Task: estimate the r2SCAN+rVV10 with HSE06 band edges result for a PtSTe/Mo0.5W0.5S2 van der Waals heterostructure (remark: this method failed a lab check: barrier for holes).
Answer: hole barrier from the lower sheet into the upper -1.010 eV

Q: What does r2SCAN+rVV10 give for Hf3Si2 (110) on top of MoO3 (100)?
A: The shortest distance across is 2.02 Å and the interface dipole is -2.32 eV.

Task: estimate the r2SCAN+rVV10 with HSE06 band edges result for the polar orthorhombic hafnia-structured HfO2 (100)–Pd (111) interface.
Answer: electron barrier 2.44 eV

Task: estimate the r2SCAN+rVV10 result for monoclinic MoO2 (010) on top of LaRh (010).
Answer: work of separation 1.84 J/m², shortest distance across 2.13 Å and contact potential 1.99 eV

Q: What does r2SCAN+rVV10 give for NiSi2 (110) on top of In4Sn3O12 (100) (remark: this method failed a lab check: work of separation)?
A: The work of separation is 1.34 J/m².

Q: What does r2SCAN with HSE06 band edges give for HfAl3 on 6H-SiC(000-1) (remark: this method failed its lab check)?
A: The electron barrier is 2.19 eV and the hole barrier is 0.72 eV.

Q: What does r2SCAN+rVV10 give for Nb4AlC3 (0001) on top of WS2 (0001) (remark: this method failed a lab check: work of separation)?
A: The work of separation is 2.08 J/m².

Task: estimate the r2SCAN+rVV10 result for SrPd5 (10-10) on top of KCuO2 (010).
Answer: shortest distance across 2.33 Å and interface dipole 1.08 eV

Task: estimate the r2SCAN+rVV10 result for Fm-3m Cs2PtCl6(100) on I4/mmm Ca2ZnN2(001).
Answer: work of separation 0.32 J/m², shortest distance across 2.97 Å and interface dipole 1.56 eV

Task: estimate the r2SCAN+rVV10 result for 6H SiC(10-10) on I4/mmm Ba2ZnN2(001).
Answer: shortest distance across 1.70 Å

Q: What does r2SCAN with hybrid band edges give for an a-Y0.9B0.1O1.5/4H-SiC stack (remark: a learned potential made the glass)?
A: The hole barrier is 2.483 eV.

Task: estimate the r2SCAN+rVV10 result for I4/mmm WSi2(001) on P63/mmc BaNiO3(11-20) (remark: this method failed a lab check: work of separation).
Answer: work of separation 3.14 J/m²